Simulation summary

compound; system; functional; remark; F 1s binding energy (referenced to the vacuum level of the adsorbate-free surface, calibrated to one measured line) [eV]
hydroxylated m-HfO2(-111) with terminal and bridging OH coverages of 2.3 and 2.3 nm⁻²; "F atom (bonded to Ta, and to Hf of the surface; F-Ta 2.05 Å, F-surface Hf 2.13 Å) of intact adsorbed TaF5, surface concentration Γ = 0.76 nm⁻²"; PBEsol ΔSCF on r2SCAN+rVV10 geometries; "its lab check passed, but had no case like this; partly dissociated, with a bond stretched by over 18%; a bond of the surface opens"; 690.74